Q: What does SevenNet-l3i5 (machine-learned potential) give for the $\mathrm{V_{La}}^{0}$ defect in hexagonal La1 Ni1 P2 Sc1 (space group P6$_3$mc) (pure-element reservoirs, 30-atom supercell)?
A: The formation energy is 3.79 eV.

Q: What does MACE-MPA-0 (machine-learned potential) give for the $\mathrm{V_{O}}^{0}$ defect (site 4 of 4) in orthorhombic Nb1 O9 Sr3 Ti2 (space group Cmmm) (pure-element reservoirs, 30-atom supercell)?
A: The formation energy is 6.02 eV.

Task: estimate the OFR2 result for the $\mathrm{V_{Sb}}^{0}$ defect (site 3 of 4) in tetragonal Ga4 In3 Sb7 (space group I-4m2) (pure-element reservoirs, 28-atom supercell) (remark: doubtful: it includes the strain energy of another functional's geometry).
Answer: formation energy 3.21 eV

Task: estimate the SevenNet-0 (machine-learned potential) result for the $\mathrm{Ni_{Ir}}^{0}$ defect (next to 12 Ir) in hexagonal Ir3 Ni1 (space group P-6m2) (36-atom cell, Ir-rich growth conditions).
Answer: formation energy -0.10 eV

Q: What does optPBE-vdW give for the $\mathrm{V_{Ba}}^{0}$ defect in rhombohedral Ba1 Cu1 (space group R-3m) (28-atom cell, Ba-rich growth conditions) (remark: doubtful: it includes the strain energy of another functional's geometry)?
A: The formation energy is 1.84 eV.

Task: estimate the PBEsol result for the $\mathrm{V_{Al}}^{0}$ defect (4-fold site) in tetragonal Al3 Nb1 Ni2 (space group P4/mmm) (pure-element reservoirs, 24-atom supercell).
Answer: formation energy 2.94 eV

Task: estimate the PBEsol result for the $\mathrm{V_{O}}^{0}$ defect (next to 3 Pd) in a sheet of Ge1 O6 Pd2 (pure-element reservoirs, 27-atom supercell).
Answer: formation energy 1.79 eV

Task: estimate the SevenNet-l3i5 (machine-learned potential) result for the $\mathrm{O_{i}}^{0}$ defect in orthorhombic Al5 As7 Ga2 (space group Imm2) (pure-element reservoirs, 28-atom supercell).
Answer: formation energy -1.38 eV

Q: What does BEEF-vdW give for the $\mathrm{Vac_{V}}^{0}$ defect (8-fold site) in hexagonal N1 P3 V5 (space group P6$_3$/mcm) (pure-element reservoirs, 36-atom supercell) (remark: doubtful: it includes the strain energy of another functional's geometry)?
A: The formation energy is 0.55 eV.

Task: estimate the HSE06 result for a neutral Ag-on-Mo antisite in MoPt2Ag (space group P4/mmm) (32-atom cell, from the pure elements) (remark: doubtful: it includes the strain energy of another functional's geometry).
Answer: formation energy 1.98 eV

Q: What does BEEF-vdW give for a neutral Pd-on-La antisite in LaPd7 (space group Fm-3m) (32-atom cell, Pd-rich) (remark: doubtful: it includes the strain energy of another functional's geometry)?
A: The formation energy is 0.20 eV.

Q: What does PBEsol give for the $\mathrm{Ir_{In}}^{0}$ defect in cubic In1 Ir7 (space group Fm-3m) (32-atom cell, In-rich growth conditions) (remark: doubtful)?
A: The formation energy is -0.33 eV.

Task: estimate the r2SCAN result for the $\mathrm{V_{Ti}}^{0}$ defect (site 1 of 2) in orthorhombic N1 Te1 Ti3 (space group Cmcm) (pure-element reservoirs, 30-atom supercell).
Answer: formation energy 2.17 eV

Task: estimate the r2SCAN result for the $\mathrm{Ca_{i}}^{0}$ defect in cubic Ca1 Cd1 F6 Rb2 (space group Fm-3m) (pure-element reservoirs, 40-atom supercell).
Answer: formation energy 3.84 eV

Q: What does r2SCAN give for the $\mathrm{V_{Hg}}^{0}$ defect (site 3 of 3) in monoclinic Cd1 Hg3 S5 Zn1 (space group Cm) (pure-element reservoirs, 30-atom supercell)?
A: The formation energy is 2.70 eV.

Task: estimate the HSE06 result for a neutral Sr vacancy (site 1 of 2) in Sr3TiFe2O9 (space group P-3m1) (45-atom cell, from the pure elements) (remark: doubtful: it includes the strain energy of another functional's geometry).
Answer: formation energy 9.81 eV